{"compound": "reaction of WCl6 gas with 3 HCHO gas to form solid tungsten, 3 CO(g) and 6 HCl(g)", "method": "RPBE//rev-vdW-DF2", "remark": "this method missed its lab check, putting depositions too far uphill", "electronic reaction energy [eV]": 1.80, "reaction free energy with each gas at 1 bar (200 °C) [eV]": -2.07, "reaction free energy with each gas at 1 bar (300 °C) [eV]": -2.77, "reaction free energy with each gas at 1 bar (400 °C) [eV]": -3.47}
{"compound": "the reaction Co(Me-amd)2(g) + 2 Al(CH3)3(g) → Co(s) + 2 Al(Me-amd)(CH3)2(g) + C2H6(g)", "system": "Me-amd: N,N'-dimethylacetamidinate", "method": "optB88-vdW//rev-vdW-DF2", "remark": "this method missed its lab check, putting depositions too far uphill", "electronic reaction energy [eV]": -4.71, "reaction free energy with each gas at 1 bar (200 °C) [eV]": -4.17, "reaction free energy with each gas at 1 bar (300 °C) [eV]": -4.09, "reaction free energy with each gas at 1 bar (400 °C) [eV]": -4.00}
{"compound": "reaction Mo(PhMe)2(g) + 20/3 (CH3)2NNH2(g) → Mo(s) + 20/3 CH3NCH2(g) + 20/3 HCN(g) + 22/3 CH4(g)", "method": "rev-vdW-DF2", "remark": "this method missed its lab check, putting depositions too far uphill", "electronic reaction energy [eV]": 4.38, "reaction free energy with each gas at 1 bar (200 °C) [eV]": -7.25, "reaction free energy with each gas at 1 bar (300 °C) [eV]": -9.36, "reaction free energy with each gas at 1 bar (400 °C) [eV]": -11.46}